Calculated properties

formula; symmetry; system; method; workfunction [eV]
YMg2Au; Cmcm; (112) surface; DFT (r2SCAN); 3.75